DFT results

* zincblende SZn, Ni_Zn: hybrid DFT (HSE06) shortest Ni–S bond length, q = 0 2.30 Å, Ni off-site displacement, q = 0 0.11 Å, shortest Ni–S bond length, q = -1 2.29 Å, Ni off-site displacement, q = -1 0.05 Å